First-principles data

1. rhombohedral ordered Sr<sub>0.5</sub>Ca<sub>0.5</sub>Br (space group R-3m, no. 166), +3% strain applied along the [1-100] axis: WC DOS within ~0.2 eV of E<sub>F</sub> 0.616 states/eV per atom, average v<sub>F</sub> 3.335 10⁵ m/s
2. anti-CdI2-type dititanium oxide, -2% strain applied along the [1-100] axis: OFR2 DOS within ~0.2 eV of E<sub>F</sub> 0.346 states/eV per atom, average v<sub>F</sub> 4.013 10⁵ m/s, strain energy 4.594 meV per atom, applied uniaxial stress (σ > 0 for tension) -5.932 GPa